{"compound": "C10H20I2Si2", "space_group": "P-1", "method": "r²SCAN+rVV10", "effective electron mass in the a direction [m_0]": 4.0, "me* along b [m_0]": 22}
{"compound": "Pd4Cu3Zn", "space_group": "I4/mmm", "method": "r2SCAN", "real part of the dielectric constant at a wavelength of 633 nm": -8.3, "imaginary part of the dielectric function at 633 nm": 21}
{"compound": "CsZnF4", "space_group": "C2/c", "method": "r2SCAN", "per-atom electron population of the occupied Cs(5p) states": 6.0, "cesium 5p band centre (filled states only, valence band top at zero) [eV]": -4.30, "per-atom electron population of the occupied Zn(3d) states": 9.6, "zinc 3d band centre (filled states only, valence band top at zero) [eV]": -4.49, "per-atom electron population of the occupied F(2p) states": 5.7, "fluorine 2p band centre (filled states only, valence band top at zero) [eV]": -1.48}
{"compound": "Ni2Rh4Cu3", "space_group": "C2/m", "method": "r2SCAN", "minimum nickel–rhodium bond distance d_min [angstrom]": 2.50, "minimum nickel–copper bond distance d_min [angstrom]": 2.56, "minimum rhodium–copper bond distance d_min [angstrom]": 2.56}
{"compound": "SrRh4Sn6", "space_group": "I-42m", "method": "r2SCAN", "electric field gradient Vzz at Sr [×10²¹ V/m²]": 8.30, "Sr quadrupolar asymmetry parameter ηQ": 0.00, "Sr quadrupolar coupling magnitude [MHz]": 61.2, "highest NQR transition frequency for Sr [MHz]": 10.2, "electric field gradient Vzz at Rh [×10²¹ V/m²]": -4.92, "Rh quadrupolar asymmetry parameter ηQ": 0.62}
{"compound": "Mn2Pd4InSb", "space_group": "R-3m", "method": "r2SCAN", "absolute local spin moment on Mn including SOC [Bohr magnetons]": 4.22, "net μ_spin (SOC) [μB per formula unit]": 8.94}
{"compound": "Ac(OH)2I", "space_group": "P2_1/m", "method": "r²SCAN+rVV10 shifted to the HSE06 gap", "refractive index extrapolated to infinite wavelength": 1.98, "electronic contribution to the dielectric constant": 3.90, "n at 589 nm": 2.02, "double refraction at long wavelengths": 0.045, "birefringence (λ = 589 nm)": 0.045, "V-number": 32}
{"compound": "HfRhCuZn", "space_group": "I-4m2", "method": "r2SCAN", "reflectivity (450 nm) [%]": 45, "reflectivity (550 nm) [%]": 52, "reflectivity (633 nm) [%]": 55, "reflectivity (650 nm) [%]": 55}
{"compound": "LaAg2CuF8", "space_group": "P-1", "method": "r2SCAN", "elastic stiffness constant C44 [GPa]": 27.4, "elastic stiffness constant C55 [GPa]": 22.3, "elastic stiffness constant C66 [GPa]": 17.8, "elastic stiffness constant C14 [GPa]": 5.2, "elastic stiffness constant C15 [GPa]": -4.6, "elastic stiffness constant C16 [GPa]": -1.0}
{"compound": "VMoP2", "space_group": "Imm2", "method": "r2SCAN", "ωp [eV]": 4.06, "√⟨v_F²⟩ [×10⁵ m/s]": 4.17, "interconnect figure of merit ρλ [×10⁻¹⁶ Ω m²]": 13.0, "lowest Drude plasma frequency [eV]": 3.84, "largest principal plasma frequency [eV]": 4.32, "electrical resistivity times electron mean free path (ρ·λ) for transport along the best axis [×10⁻¹⁶ Ω m²]": 12.0}
{"compound": "KYCuS3", "space_group": "P2_1/m", "method": "r²SCAN+rVV10", "per-atom electron population of the occupied K(3p) states": 6.0, "band center ε_3p − EF of occupied K states [eV]": -12.94, "per-atom electron population of the occupied Y(4d) states": 1.8, "per-atom electron population of the occupied Cu(3d) states": 9.5, "band center ε_3d − EF of occupied Cu states [eV]": -2.62, "per-atom electron population of the occupied S(3p) states": 4.9}
{"compound": "Au2SiS3", "space_group": "Cmc2_1", "method": "HSE06", "calculated Eg [eV]": 1.9}
{"compound": "Rb4CePa3S12", "space_group": "Im-3m", "method": "r²SCAN+rVV10", "total DOS at the Fermi energy calculated with SOC [per eV per atom]": 0.34}
{"compound": "C40H28CuN2O6", "space_group": "P-1", "method": "r²SCAN+rVV10", "average volume per atom [Å3/atom]": 9}
{"compound": "CaYCu3", "space_group": "Cmcm", "method": "r2SCAN", "per-atom electron population of the occupied Y(4d) states": 2.2, "band center ε_4d − EF of occupied Y states [eV]": -2.36, "per-atom electron population of the occupied Cu(3d) states": 9.8, "band center ε_3d − EF of occupied Cu states [eV]": -3.20}
{"compound": "La2Pd8As", "space_group": "Amm2", "method": "r2SCAN", "remark": "metallic, and in good metals electrons carry most of the heat", "K/G": 3.35, "longitudinal speed of sound [km s⁻¹]": 4.27, "speed of sound (transverse waves) [km s⁻¹]": 1.97, "average acoustic velocity [km s⁻¹]": 2.22, "Debye temperature θD [K]": 248, "minimum phonon thermal conductivity [W/(m K)]": 0.64}
{"compound": "CrAmCmHfO6", "space_group": "F-43m", "method": "r²SCAN+U", "total magnetic moment [μB per formula unit]": 3, "μ0M [T]": 0.28}
{"compound": "LaAuO", "space_group": "P4/nmm", "method": "r2SCAN", "formation energy per atom [eV atom⁻¹]": -2.4}
{"compound": "Y3PtSe2", "space_group": "Fddd", "method": "r2SCAN", "total DOS at the Fermi energy calculated with SOC [per eV per atom]": 0.44}
{"compound": "BiIn3Br6", "space_group": "P2_1/c", "method": "r²SCAN+rVV10", "⟨q_Bader⟩(Bi) [e]": 1.50, "⟨q_Bader⟩(In) [e]": 0.75, "⟨q_Bader⟩(Br) [e]": -0.63}
{"compound": "Rb8Co3O8", "space_group": "C2/m", "method": "r²SCAN+U", "Weiss constant θ [K]": 6.6}
{"compound": "Rb2SiH4", "space_group": "P21/m", "method": "r²SCAN+SOC", "magnitude of the valence-band spin splitting [meV]": 0.00, "linear-in-k valence-band spin-splitting parameter [eV Å]": 0.00, "conduction-band spin splitting [meV]": 0.00, "conduction-band spin-splitting coefficient α [eV Å]": 0.00}
{"compound": "CaIrBi2", "space_group": "P4/nmm", "method": "r²SCAN+rVV10", "⟨q_Bader⟩(Ca) [e]": 1.37, "⟨q_Bader⟩(Ir) [e]": -0.95, "⟨q_Bader⟩(Bi) [e]": -0.21}
{"compound": "Sr2Os3B5", "space_group": "C2", "method": "r2SCAN", "electric field gradient Vzz at Sr [×10²¹ V/m²]": -8.80, "Sr quadrupolar asymmetry parameter ηQ": 0.28, "Sr quadrupolar coupling magnitude [MHz]": 64.9, "highest NQR transition frequency for Sr [MHz]": 10.7}